{"formula": "Mg4TeSe2S", "sg": "P-4m2", "xc": "r2SCANh", "total magnetic moment per atom [μ_B/atom]": 0.00}
{"formula": "Fe4Ti2O9", "sg": "Cc", "case": "transition: Néel", "xc": "r2SCAN+U", "magnetic disordering energy [meV per spin]": 46, "local magnetic moment size in the magnetically disordered state relative to the ordered state [%]": 100, "pressure difference Δp (magnetically disordered minus ordered) [GPa]": 0.6}